[r²SCAN+rVV10] Si(100)-(2×1), with one F on each dimer atom, etch step (*Si)2SiF2 + HF(g) → (*Si)SiF3 + *SiH (HF breaking the Si-Si back bond; once the site has reacted with 1 F2), 1.18 nm² cell (remark: not checked against measurements): adsorption energy before reaction (negative if bound) = -0.37 eV, reaction energy (from the separated reactants to the product) = -1.34 eV
[HSE06-D3(BJ)//r²SCAN+rVV10 with a ωB97M-V cluster correction] α-cristobalite SiO2(101) with 4.9 single silanols per nm², etch step (*O)3SiF + HBr(g) → (*O)2SiBrF + *OH (HBr breaking the Si-O back bond), 1.63 nm² cell (remark: not checked against measurements): adsorption energy before reaction (negative if bound) = -0.35 eV, reaction energy (from the separated reactants to the product) = 0.88 eV
[r²SCAN+rVV10] Si0.5Ge0.5(100)-(2×1), with one H on each dimer atom, etch step (*Ge)2(*SiH)GeH + H2O(g) → (*Ge)(*SiH)GeH(OH) + *GeH (H2O breaking the Ge-Ge back bond), 1.22 nm² cell (remark: not checked against measurements; one random arrangement of the alloy): adsorption energy before reaction (negative if bound) = -0.25 eV, reaction energy (from the separated reactants to the product) = 0.69 eV
[rev-vdW-DF2//r²SCAN+rVV10] β-Si3N4(0001), surface coverage 6.0 NH2 nm⁻² and 6.0 NH nm⁻², reaction N-H* + SiMe3Cl → N-SiMe3* + HCl (first ligand exchange), 1.50 nm² cell (remark: not checked against measurements): adsorption energy before reaction (negative if bound) = -0.40 eV, reaction energy (from the separated reactants to the separated products) = 0.35 eV, reaction energy (from the separated reactants to the adsorbed products, before desorption) = 0.23 eV, desorption energy of the gaseous product = 0.12 eV